Calculated properties

HISS+SOC predicts that a (101̄0)-oriented film of NbP₃Ta₂ (t_film ≈ 10 Å, surface ∥ parent {11-20}_hex, Ti replacing the outermost Ta) has a density of states within about 0.2 eV of the Fermi level of 0.405 states/eV per atom.
HSE gives the beta-molybdenum monoboride (100) surface (t_film = 6.3 Å) a density of states within about 0.2 eV of the Fermi level of 0.358 states/eV per atom.
GGA-PBEsol gives Ge₂LaZn in Cmcm, #63 a density of states within about 0.2 eV of the Fermi level of 0.355 states/eV per atom.
HSE predicts that the LaNiP₂Sc (101̄0) surface in P6₃mc, #186 (t_film = 6.9 Å) has a density of states within about 0.2 eV of the Fermi level of 0.440 states/eV per atom.
HSE gives the In₂Ti (100) surface in Cmmm, #65 (t_film = 6.3 Å) a density of states within about 0.2 eV of the Fermi level of 0.562 states/eV per atom.
MS-PBEl gives Pd₆Pt₂V in Fmmm, #69 a density of states within about 0.2 eV of the Fermi level of 1.065 states/eV per atom.
r²SCAN predicts that a (101) film of Sr6Sb3O2 (about 15 Å thick (on the ordered crystal's own axes), with N for the outermost O) has a density of states within about 0.2 eV of the Fermi level of 0.792 states/eV per atom.
r²SCAN+D3(BJ) gives the In₅Nb₂ (100) surface in P4/mbm, #127 (t_film = 15.0 Å) a density of states within about 0.2 eV of the Fermi level of 0.632 states/eV per atom.
SCAN+rVV10 predicts that MoTi₄ in I4/m, #87 has a density of states within about 0.2 eV of the Fermi level of 1.512 states/eV per atom.
r²SCAN+D3(BJ)-ATM gives the hcp aluminum (101̄1) surface (t_film = 19.6 Å) a density of states within about 0.2 eV of the Fermi level of 0.374 states/eV per atom.
r²SCAN gives the AlNi₇ (100) surface in I4/mmm, #139 (t_film = 7.0 Å) a density of states within about 0.2 eV of the Fermi level of 1.024 states/eV per atom, a spin polarisation near the Fermi level of -64.45 % and a largest spin moment on one atom of 0.804 μB.
GGA-PBEsol predicts that the (001) surface of CaIr4Si2 in P42/mnm (3.8 Å film) has a density of states within about 0.2 eV of the Fermi level of 0.788 states/eV per atom.
GAM gives the (101) surface of CoAg2Cu2 in I4/mmm (8.1 Å film) a density of states within about 0.2 eV of the Fermi level of 0.782 states/eV per atom, a spin polarisation near the Fermi level of -60.79 % and a largest spin moment on one atom of 1.870 μB.
LDA gives the InS₂Te (112̄0) surface in R3̄m, #166 (t_film = 7.5 Å) (remark: doubtful: the k-mesh, or the interpolation on it, may be too coarse) a density of states within about 0.2 eV of the Fermi level of 0.320 states/eV per atom.
r²SCAN+SOC predicts that La2Ru2Al in Immm has a density of states within about 0.2 eV of the Fermi level of 0.581 states/eV per atom.
HSE predicts that a (100)-oriented film of Co₂Sc₂Zn (ca. 10 Å thick, in the ordered crystal's own setting, outermost Co sites occupied by Mn) has a density of states within about 0.2 eV of the Fermi level of 0.472 states/eV per atom, a spin polarisation near the Fermi level of -6.24 % and a largest spin moment on one atom of 3.958 μB.
GGA-PBEsol predicts that the (010) surface of VNiGe in P21/m (12.1 Å film) has a density of states within about 0.2 eV of the Fermi level of 0.777 states/eV per atom.
HISS predicts that the (110) surface of Zr4FeGa in P4/mcc (13.7 Å film) has a density of states within about 0.2 eV of the Fermi level of 0.645 states/eV per atom.
SG4 gives the AsLa₄Te₃ (101̄0) surface in R3̄m, #166 (t_film = 3.8 Å) a density of states within about 0.2 eV of the Fermi level of 1.127 states/eV per atom.
r²SCAN+rVV10 gives La₃Zn₂ in I4/mmm, #139 a density of states within about 0.2 eV of the Fermi level of 0.954 states/eV per atom.
BEEF-vdW predicts that C₄MoTi₂Zr in R3m, #160 has a density of states within about 0.2 eV of the Fermi level of 0.290 states/eV per atom.
HSE predicts that the B₄MoV₂ (100) surface in Immm, #71 (t_film = 6.0 Å) has a density of states within about 0.2 eV of the Fermi level of 0.315 states/eV per atom.
SOGGA predicts that the (101) surface of Ti2Ni2Ga in P4/mbm (9.6 Å film) has a density of states within about 0.2 eV of the Fermi level of 0.794 states/eV per atom.
HSE predicts that the Ag₂Al₂Cu (010) surface in Imm2, #44 (t_film = 5.6 Å) has a density of states within about 0.2 eV of the Fermi level of 0.342 states/eV per atom.